Calculated properties

1. amorphous oxide with a metal composition of In:Ga:Zn = 1:1:2, sample 4, generated by quenching, no defect introduced: HSE06 ΔSCF on r2SCAN geometries (remark: such values missed their lab check; a learned potential made the glass) change in the average core-level separation E_b(O 1s) − E_b(In 3d) compared with the In2O3 crystal 0.10 eV, change in mean [BE(O 1s) − BE(Ga 2p)] vs. crystalline β-Ga2O3 -0.10 eV, change in the average core-level separation E_b(O 1s) − E_b(Zn 2p) compared with the ZnO crystal -0.29 eV
2. Si3N4 layer on a Si(111) substrate, interface number 1: TASK (remark: one small model of the interface; the same calculation in HSE06 missed its lab check) height of the Si valence band maximum above that of amorphous Si3N4 1.39 eV, conduction band edge offset between Si and amorphous Si3N4 (positive when the Si edge is lower) 2.12 eV
3. monolayer H-MoTe2 on a polar monolayer of α-In2Se3, 2×2 on √3×√3 cells, rotated by 30°, the polar layer strained to fit, the polar layer's dipole towards H-MoTe2, which lies on its fourfold side: rev-vdW-DF2 (remark: not checked against measurements) energy of the valence band top measured from the vacuum level above -5.091 eV, conduction band minimum relative to the top vacuum level -4.349 eV
4. clean TiN(100), C atom (bonded to 2 H, O and C) of intact adsorbed EtOH, coverage 0.86 × 10¹⁴ cm⁻²: RPBE ΔSCF on r2SCAN+rVV10 geometries (remark: its lab check passed, but had no case like this; the hole is probably overscreened in this small cell) C 1s core-electron binding energy (CEBE) from E_F on a scale anchored to one measured line 287.77 eV
5. amorphous InZnO_x (In/Zn = 5/1), O atom (bonded to 3 In; 1.34 Å from the defect) at interstitial H (charge -1; as a hydroxyl; nearest metals In at 2.7 Å, In at 2.8 Å, In at 2.8 Å, In at 2.8 Å and In at 2.9 Å): LAK on r2SCAN geometries (remark: such values missed their lab check; a learned potential made the glass; metals trap two of the electrons, and in HSE06 such forms are almost never as stable as charge +1; includes a lasting rearrangement of the glass; the sign means little, as η is near 1) nuclear quadrupole coupling constant C_Q of ¹⁷O -1.22 MHz
6. low-density amorphous InGaZnO4 (4.75 g/cm³), O atom (bonded to 1 In, 1 Ga and 1 Zn; 3.74 Å from the defect) at an O vacancy (charge 0; the missing O was bonded to 1 In and 3 Zn; nearest metals Zn at 1.6 Å, In at 1.6 Å, Zn at 2.3 Å, Zn at 3.0 Å and Zn at 3.1 Å): DFT (r2SCAN) (remark: such values missed their lab check; a learned potential made the glass; includes a lasting rearrangement of the glass) nuclear quadrupole coupling constant C_Q of ¹⁷O 4.87 MHz, EFG tensor asymmetry 0.38
7. antipolar orthorhombic (Pbca) Hf0.5Zr0.5O2 with Ge on 6.25% of the cation sites, clamped to the polar phase's (001) plane at +1% biaxial strain, in its own lowest orientation, one quasi-random Hf15Zr15Ge2O64 cell: DFT-PBEsol (remark: not checked against measurements) shortest pseudocubic lattice parameter 4.946 Å, length of the middle pseudocubic axis 5.064 Å, longest cell edge in the pseudocubic setting 5.320 Å
8. bare, unpassivated (-111) surface of the monoclinic polymorph of HfO2, F atom (bonded to W, and to Hf of the surface; one of 2 alike) of intact adsorbed WF6, coverage 0.76 × 10¹⁴ cm⁻²: HSE06 ΔSCF on r2SCAN+rVV10 geometries (remark: its lab check passed, but had no case like this; at best metastable, as a reacted form is lower) F 1s XPS binding energy referred to the vacuum level of the surface before adsorption and calibrated to a single measured peak 690.22 eV
9. (Al,Ga):Hf0.5Zr0.5O2, tetragonal P42/nmc, 6.25% Al plus 6.25% Ga cation-site substitution with compensating vacancies on 3.12% of O sites, relaxed lattice parameters and positions (zero stress), one Hf14Zr14Al2Ga2O62 SQS, no configurational averaging: DFT-PBEsol (remark: the same calculation in r2SCAN+rVV10 missed its lab check; the tetragonal cell is distorted, and is tetragonal only on average) mean static dielectric constant at fixed strain 31.4, lowest principal static dielectric constant at constant strain 19.9, intermediate principal component of the static permittivity tensor (clamped) 29.5, ε_max^S (static, largest principal value) 44.7
10. wurtzite Al0.83Sc0.17N doped with 4.17% Lu on the cation sites, unstressed, one Al38Sc8Lu2N48 SQS, uniform polarity inversion across the flat-layer hexagonal state: HSE06 on r2SCAN+rVV10 geometries calculated E_gap (at the transition state) 3.40 eV
11. Si(100)-(2×1), with one H on each dimer atom, etch step (*Ge)(*Si)(*SiH)SiH + HCl(g) → (*Ge)(*Si)SiHCl + *SiH2 (HCl breaking the Si-Si dimer bond; Ge in place of one of the site's Si neighbours), 1.18 nm² cell: r2SCAN+rVV10 (remark: not checked against measurements) pre-reaction adsorption energy, negative for a bound state -0.14 eV, ΔE from the separated reactants to the product -0.96 eV
12. amorphous oxide with a metal composition of In:Ga:Zn = 4:1:1, In atom (neighbours O at 2.10, 2.11, 2.11, 2.20 and 2.35 Å; nearest metal In at 3.08 Å; 2.36 Å from the defect) at an O vacancy (charge +1; the missing O was bonded to 1 In, 1 Ga and 2 Zn; nearest metals Ga at 1.7 Å, Zn at 2.3 Å, In at 2.4 Å, Zn at 2.5 Å and Zn at 3.3 Å): LAK on r2SCAN geometries (remark: not checked against measurements; a learned potential made the glass; it may ionize in a larger cell; the isotropic part lacks core polarization; this form is never the stable one in HSE06) ¹¹⁵In isotropic hyperfine coupling constant 339 MHz, ¹¹⁵In hyperfine interaction along the principal axis of weakest coupling 313 MHz, intermediate-magnitude principal value of the ¹¹⁵In hyperfine tensor 315 MHz, ¹¹⁵In A-tensor principal value (largest by absolute value) 390 MHz
13. Cr3Si-type Nb3Al: RPBE//rev-vdW-DF2 formation enthalpy at 298 K including harmonic vibrational contributions -0.188 eV per atom
14. amorphous SiO2 surface bearing 4.1 OH per square nanometer, etch step (*O)2SiF2 + FNO(g) → (*O)SiF3 + *ONO (FNO breaking the Si-O back bond; once the site has reacted with 1 HF), site: Si, initial bonds: F 1.57 Å, F 1.58 Å, O 1.60 Å, O 1.61 Å, bond broken: 1.61 Å, cell area: 1.45 nm²: r2SCAN+rVV10 (remark: one patch of a glass that a learned potential made; one site of one small amorphous model; the surface is metastable, as it has a lower form) vibrational zero-point correction to ΔE‡ with respect to the pre-reaction adsorption complex 0.01 eV, change in zero-point energy from the separated reactants to the transition state 0.04 eV, ZPE correction to E_ads (before reaction) 0.02 eV, ZPE correction to ΔE_rxn (product relative to separated reactants) 0.03 eV
15. cubic Pd (space group Fm-3m, no. 225), solute In on the (111) surface, In adatom at an hcp hollow site on the terrace, unreconstructed vicinal (557) surface, A-type steps, terrace width 13.4 Å, one In per 8.2 Å of step length: DFT-PBEsol (remark: converged only to about 0.04 eV) work-function shift Δφ with respect to the clean surface -0.37 eV
16. N at the Σ27 (115) symmetric tilt grain boundary (tilt axis [1-10]) in fcc Cu, area per solute atom of 1.00 nm²: DFT-PBEsol (remark: the same calculation in r2SCAN missed its lab check) solute trapping energy at the most stable trap site relative to an interstitial site in bulk Cu, negative if trapped -0.62 eV